Simulation summary

r²SCAN run on trigonal MgCd₇O₈ (P3m1) finished: net spin moment = 0.00 μB/atom
r²SCAN run on CaDy3Mn4Si4 (P4mm) (remark: 4f moments left out) finished: net spin moment = 0.00 μB/atom
r²SCAN run on tetragonal AuInSe₂ (I4̄2m) finished: net spin moment = 0.00 μB/atom
r²SCAN run on rhombohedral Fe₂Co₂Al (R3̄m) finished: net spin moment = 1.58 μB/atom
r²SCAN run on tetragonal Pr₃BiO₄Br₄ (P4mm) (remark: 4f moments left out) finished: net spin moment = 0.00 μB/atom
r²SCAN run on Bi5TiNbWO15 (C2) finished: net spin moment = 0.00 μB/atom
r²SCAN run on LaNbN2 (R-3m) finished: net spin moment = 0.00 μB/atom
HSE run on triclinic Ca₂Bi₂O₅ (P1̄) finished: net spin moment = 0.00 μB/atom
HSE06+D3 run on rhombohedral Mg₂TeBr₂ (R3̄m) finished: net spin moment = 0.00 μB/atom
r²SCAN run on tetragonal NaTi₂SbO₆ (P4mm) finished: net spin moment = 0.00 μB/atom
r²SCAN run on hexagonal ScNiSn (P6̄2m) finished: net spin moment = 0.00 μB/atom
r2SCAN+rVV10 run on monoclinic BiCrSb₁₄Te₂₄ (Cm) finished: net spin moment = 0.07 μB/atom